Simulation summary

With PBE+D3, we obtain for trigonal Ga2TeSe in P3m1 an electron effective mass of 0.12 electron masses.
Calculations on Ge3Sn3N8 in Pm with DFT-PBE yield an electron effective mass of 0.14 electron masses.
Calculations on Sn2GeSi3N8 in Pm with DFT-PBE yield an electron effective mass of 0.32 electron masses.
Calculations on corundum-type Lu2S3 with DFT-r2SCAN (remark: doubtful) yield an electron effective mass of 0.91 electron masses.
Calculations on a free-standing 2D crystal of 2H-WSSe (1 layer) with r2SCAN+D3(BJ) yield an electron effective mass of 0.33 electron masses.
Calculations on a free-standing 2D crystal of orthorhombic WMoSSe3 in Pmn21 (1 layer) with DFT (LDA) (remark: doubtful) yield an electron effective mass of 0.50 electron masses.
With revTPSS, we obtain for Zn4Sn2SiGeN8 in P1 an electron effective mass of 0.14 electron masses.
With DFT-PBE, we obtain for monoclinic Mg2SiGeO6 in Cm an electron effective mass of 0.37 electron masses.
With rev-vdW-DF2, we obtain for a free-standing 2D crystal of monoclinic Ga4TeSeS2 in Cm (1 layer) an electron effective mass of 0.19 electron masses.
With DFT-PBE, we obtain for triclinic SnGeSi8C10 in P1 (remark: doubtful) an electron effective mass of 0.30 electron masses.
With SCAN, we obtain for HfGeSn4N8 in Pm an electron effective mass of 0.19 electron masses.
With PBE+D3(BJ), we obtain for orthorhombic CdZnGeO4 in Pmma an electron effective mass of 0.16 electron masses.
With DFT-PBEsol, we obtain for orthorhombic K2BiSbF12 in Cmmm an electron effective mass of 2.01 electron masses.
With DFT (LDA), we obtain for monoclinic Pb5SnO6 in Pm an electron effective mass of 0.29 electron masses.
Calculations on orthorhombic Y2Sc3AlN6 in Pmmm with DFT-PBE (remark: doubtful: the gap is so narrow that the bands may be inverted) yield an electron effective mass of 0.21 electron masses.
With revTPSS, we obtain for monoclinic WMoTeSSe2 in Pm (remark: doubtful) an electron effective mass of 0.56 electron masses.
With DFT-r2SCAN, we obtain for a sheet of Sn3TeSe5 (remark: doubtful) an electron effective mass of 0.31 electron masses.
With DFT (LDA), we obtain for a sheet of InGaS2 in R3m (3 layers) an electron effective mass of 0.21 electron masses.
With DFT-PBEsol, we obtain for rhombohedral CaPbS2 in R-3m an electron effective mass of 0.26 electron masses.
With PBE+D3(BJ), we obtain for a free-standing 2D crystal of orthorhombic Sb2Te3 in Pnma (1 layer) (remark: doubtful) an electron effective mass of 0.11 electron masses.
With rSCAN, we obtain for cubic Cd4H5F3 in P-43m an electron effective mass of 0.34 electron masses.
With DFT (LDA), we obtain for a free-standing 2D crystal of tetragonal PtZnO2 in P4/nmm (3 layers) (remark: doubtful: the result may have an error that comes from the set-up or the analysis) an electron effective mass of 0.16 electron masses.
Calculations on a free-standing 2D crystal of trigonal BiTeI in P3m1 (1 layer) with r2SCAN+D3(BJ) yield an electron effective mass of 0.21 electron masses.
Calculations on a sheet of MoSTe with DFT (LDA) (remark: doubtful) yield an electron effective mass of 0.63 electron masses.
With DFT-PBE, we obtain for tetragonal Sr2HfTiO6 in I4/m (remark: doubtful) an electron effective mass of 0.79 electron masses.
Calculations on a free-standing 2D crystal of hexagonal WS2 in P63/mmc (1 layer) with PBE+D3(BJ) yield an electron effective mass of 0.32 electron masses.
Calculations on trigonal SiGe5C6 in P31m with WC yield an electron effective mass of 0.43 electron masses.
Calculations on orthorhombic In5AlP6 in Pmm2 with DFT-r2SCAN yield an electron effective mass of 0.11 electron masses.
Calculations on monoclinic AlB3N2P2 in P21/m with PBE+D3(BJ) yield an electron effective mass of 0.56 electron masses.
With r2SCAN+D3(BJ), we obtain for a free-standing 2D crystal of CdI2-type HfS2 (4 layers) an electron effective mass of 0.47 electron masses.
Calculations on monoclinic Bi4S3Se3 in Pm with rVV10 yield an electron effective mass of 0.57 electron masses.
Calculations on rhombohedral YSc3In4O12 in R3 with DFT-PBE yield an electron effective mass of 0.39 electron masses.